Computed values

monoclinic VFeCa2O6 in P21/c
functional: DFT (r2SCAN)
paramagnetic Curie–Weiss temperature: -232 K

tetragonal SnNi6Te2 in I4mm
functional: DFT (r2SCAN)
paramagnetic Curie–Weiss temperature: 28 K

monoclinic Ta2FeMg2O8 in C2/c
functional: r2SCAN+U
paramagnetic Curie–Weiss temperature: -0.30 K

Ca3VBr8 in R-3m
functional: r2SCAN+U+rVV10
paramagnetic Curie–Weiss temperature: -2.8 K

LiVO(AsO4) in Pnma
functional: r2SCAN+U
paramagnetic Curie–Weiss temperature: -8.8 K

orthorhombic FeBiBa2Se5 in Pnma
functional: DFT (r2SCAN)
paramagnetic Curie–Weiss temperature: -70 K

fresnoite-type VBa2Si2O8
functional: r2SCAN+U
paramagnetic Curie–Weiss temperature: -0.86 K

MnVP2O7 in C2
functional: r2SCAN+U
paramagnetic Curie–Weiss temperature: -44 K

tetragonal TiHfMnO6 in P42nm
functional: r2SCAN+U
paramagnetic Curie–Weiss temperature: -13 K

Ti3Co5B2 in P4/mbm
functional: DFT (r2SCAN)
paramagnetic Curie–Weiss temperature: 170 K

rhombohedral PtMn3S8 in R-3m
functional: r2SCAN+rVV10
paramagnetic Curie–Weiss temperature: 44 K

monoclinic C5H5ClCuN2O3 in C2/c
functional: r2SCAN+rVV10
paramagnetic Curie–Weiss temperature: -5.0 K

triclinic BaAgS2O8 in P-1
functional: DFT (r2SCAN)
paramagnetic Curie–Weiss temperature: -24 K

rhombohedral Ga3CoNa3O8 in R-3m
functional: r2SCAN+U
paramagnetic Curie–Weiss temperature: -1.6 K

monoclinic Ag2SiF8 in C2/m
functional: DFT (r2SCAN)
paramagnetic Curie–Weiss temperature: -70 K

CaFe3N3 in P21/m
functional: DFT (r2SCAN)
paramagnetic Curie–Weiss temperature: -1040 K